r2SCAN + harmonic transition-state theory run on Ti2AlC (space group P63/mmc), Ar migration by the interstitial mechanism, on the way Ar takes a site of Al and pushes that atom out, in the fastest direction, within the (001) plane (remark: not checked against measurements; one hop wasn't confirmed by a DFT saddle, so a barrier may be higher; a lower path may have been missed; most of the impurity would be trapped at vacancies, so a measured diffusivity would be lower) finished: common logarithm of the diffusion constant in m² s⁻¹ at 100 °C = -14.2, common logarithm of the diffusion constant in m² s⁻¹ at 400 °C = -10.6, common logarithm of the diffusion constant in m² s⁻¹ at 800 °C = -8.9, activation energy for diffusion from the Arrhenius slope at 400 °C = 0.61 eV, common logarithm of the diffusion frequency factor D₀ in m²/s at 400 °C = -6.0
r2SCAN + harmonic transition-state theory run on Ag (elemental silver) (space group Fm-3m), interstitial C diffusion (remark: this method missed its lab check on diffusivities) finished: common logarithm of the diffusion constant in m² s⁻¹ at 100 °C = -17.0, common logarithm of the diffusion constant in m² s⁻¹ at 400 °C = -11.8, common logarithm of the diffusion constant in m² s⁻¹ at 800 °C = -9.4, activation energy for diffusion from the Arrhenius slope at 400 °C = 0.87 eV, common logarithm of the diffusion frequency factor D₀ in m²/s at 400 °C = -5.3
r2SCAN + harmonic transition-state theory run on Hf (hafnium metal) (space group P63/mmc), interstitial Cl diffusion, direction of minimum diffusion coefficient: [001] (remark: not checked against measurements) finished: common logarithm of the diffusion constant in m² s⁻¹ at 100 °C = -35.7, common logarithm of the diffusion constant in m² s⁻¹ at 400 °C = -22.5, common logarithm of the diffusion constant in m² s⁻¹ at 800 °C = -16.3, activation energy for diffusion from the Arrhenius slope at 400 °C = 2.20 eV, common logarithm of the diffusion frequency factor D₀ in m²/s at 400 °C = -6.0
r2SCAN + harmonic transition-state theory run on Nb2N (space group P-31m), O migration by the interstitial mechanism, in the fastest direction, within the (001) plane (remark: not checked against measurements) finished: common logarithm of the diffusion constant in m² s⁻¹ at 100 °C = -29.3, common logarithm of the diffusion constant in m² s⁻¹ at 400 °C = -19.0, common logarithm of the diffusion constant in m² s⁻¹ at 800 °C = -14.1, activation energy for diffusion from the Arrhenius slope at 400 °C = 1.73 eV, common logarithm of the diffusion frequency factor D₀ in m²/s at 400 °C = -6.0